Simulation summary

Calculations on MoH2Cp2 adsorbed on Si-terminated tetragonal MoSi2(112) precovered with 3.6 N(CH3)2 per nm² (periodic surface cell of 1.65 square nanometres) with rev-vdW-DF2 yield a minimum adsorbate–surface H–Si distance of 1.86 Å, a longest intra-adsorbate Mo-C bond length of 2.35 Å, a r$_{max}$(C–C), adsorbate-internal bonds of 1.44 Å and a longest intra-adsorbate Mo-H bond length of 1.79 Å.